formula & symmetry & functional & remark & result \\
\hline
Sr₂Pd₃CuSi₄ & P4̄m2 & r2SCAN & - & Vzz(Sr) 2.01 ×10²¹ V/m²; ηQ(Sr) 0.24; magnitude of the Sr quadrupole coupling constant 14.9 MHz; highest Sr NQR frequency 2.46 MHz; Vzz(Cu) 0.82 ×10²¹ V/m²; ηQ(Cu) 0.00 \\
KNaCuBr₄ & P2₁/m & r2SCAN+U+rVV10 & - & ΔEf -1.22 eV atom⁻¹ \\
Cs₂Ag₂Se₃ & C2/c & r2SCAN+rVV10 & - & atomic volume 31.1 A^3/atom \\
dibenzotetrathiafulvalene (C₁₄H₈S₄) & P1̄ & r2SCAN+rVV10 shifted to the HSE06 gap & - & refractive index at 589 nm normal to the bc plane 1.74; principal refractive index at 589 nm (53° from b) 2.05; refractive index at 589 nm at 36° to the c axis 2.55 \\
Na2YWO4(PO4) & Ibca & r2SCAN & - & Vzz(W) -11.9 ×10²¹ V/m²; ηQ(W) 0.65; Vzz(P) 1.38 ×10²¹ V/m²; ηQ(P) 0.16 \\
Fe₆O₇F₅ & Pm & r2SCAN+U & - & bulk modulus B0 137 GPa \\
C₉H₇FO₄ & P1̄ & r2SCAN+rVV10 & - & effective mass mn* for electrons 2° away from the a axis 2.2 mₑ; effective mass of electrons (3° from the normal to the a–c plane) 14 mₑ; me* (9° from c*) 49 mₑ \\
Hf3TaB4 & Pm & r2SCAN & - & first-neighbor distance r(B–B) 1.88 angstrom; minimum tantalum–boron bond distance d_min 2.43 angstrom; minimum hafnium–boron bond distance d_min 2.46 angstrom \\
Ag₄AuTe₅ & I4/m & r2SCAN+rVV10 & - & T_vis of a 10 nm film 71 %; hyperbolic spectral bandwidth Δ(ħω) 0.00 eV; mean imaginary part of the interband dielectric function from 800 to 2500 nm 38 \\
RbCuAuCl6 & P1 & r2SCAN+rVV10 & - & me* (20° from [111]) 8.6 mₑ; me* (24° from [11̄1̄]) 11 mₑ; me* (5° from [011̄]) 47 mₑ \\
Pd₆PtZn & P4/mmm & r2SCAN & - & atomic volume 14.8 A^3/atom \\
C₁₁H₈Cl₂N₂OS & P1̄ & r2SCAN+rVV10 & - & calculated bandgap 3.55 eV \\
TiFeIr₂ & P4/mmm & r2SCAN & - & interband imaginary permittivity ε″ at 3 eV 35; interband imaginary permittivity ε″ at 5 eV 9.7 \\
Mo₄O₁₁ & Cc & r2SCAN+U & - & net spin moment 0.03 μB/atom \\
Y₃Au₄Ga₇ & C2/m & r2SCAN & - & N(EF) with SOC 0.28 per eV per atom \\
NiPt(NH₃)₄(C₂O₄)₂·4H₂O & I222 & r2SCAN+U+rVV10 & - & NV (300 K) 5.3e+20 per cm³; valence-band separation Ev1 − Ev2 within the VBM spin channel 0.10 eV; energy distance to the opposite-spin VBM 0.02 eV \\
CaGaSi & P6₃/mmc & r2SCAN & - & Vzz(Ga) 3.26 ×10²¹ V/m²; ηQ(Ga) 0.00; magnitude of the Ga quadrupole coupling constant 13.5 MHz; highest Ga NQR frequency 6.73 MHz; Vzz(Si) -0.84 ×10²¹ V/m²; ηQ(Si) 0.00 \\
CrHBr₄ & C2/c & r2SCAN+U+rVV10 & - & electron band mass 3.20 mₑ \\
FrPrTe₂ & R3̄m & r2SCAN+rVV10 & 4f levels left out & distance to the convex hull 0.0 meV per atom; crystallographic density Dx 6.02 g/cm3; DFT+SOC formation energy -1.636 eV atom⁻¹ \\
rubidium peroxide (Rb₂O₂) & Cmce & r2SCAN & - & electron band mass 1.20 mₑ \\
MgTi3S6 & P-3m1 & r2SCAN+rVV10 & - & degree of transport spin polarisation 72 % \\
Ba₃Zn & Cmcm & r2SCAN+rVV10 & - & net spin moment 0.18 μB/atom \\
Ba2SrMoO6 & P21/c & r2SCAN & - & C11 170 GPa; C12 107 GPa; C13 83.3 GPa; C22 161 GPa; C23 54.9 GPa; C33 189 GPa \\
Y12Ni6Au & Im-3 & r2SCAN & - & C11 83.9 GPa; C12 45.0 GPa; C44 20.1 GPa \\
GaVMo3S8 & R3m & r2SCAN & - & calculated direct band gap 0.33 eV \\
Ag₄P₂S₇ & C2/c & r2SCAN & - & effective hole mass along a direction 10° from the a axis 0.74 mₑ; effective mass of holes in the b direction 3.1 mₑ; hole mass 10° off the ab-plane normal 12 mₑ \\
Ta₂PtTe₇ & C2/m & r2SCAN+rVV10 & - & calculated SOC-corrected band gap 0.00 eV \\
MgV2O5 & Cmcm & r2SCAN+U & - & Weiss temperature θW -1.8 K \\
MnNiAl₂ & P4/mmm & r2SCAN & - & minimum nickel–aluminum bond distance d_min 2.48 angstrom; minimum manganese–aluminum bond distance d_min 2.64 angstrom \\
Ni₂Au₈Zn & C2/m & r2SCAN & - & intraband plasma frequency 4.97 eV; Fermi velocity vF (rms) 5.75 ×10⁵ m/s; ρλ 12.2 ×10⁻¹⁶ Ω m²; smallest principal plasma frequency 4.69 eV; maximum plasma frequency 5.32 eV; product of resistivity and electron mean free path along the most favourable axis 11.0 ×10⁻¹⁶ Ω m² \\
CsTl2AcBr6 & R3 & r2SCAN+rVV10 shifted to the HSE06 gap & - & refractive index in the long-wavelength limit 1.85; ion-clamped dielectric constant 3.42; refractive index n (λ = 589 nm) 1.90; double refraction at long wavelengths 0.023; double refraction for 589 nm light 0.027; Abbe's number 22 \\
Bi₂₅TiO₃₉ & P1 & r2SCAN+U & - & N(EF) with SOC 0.14 per eV per atom \\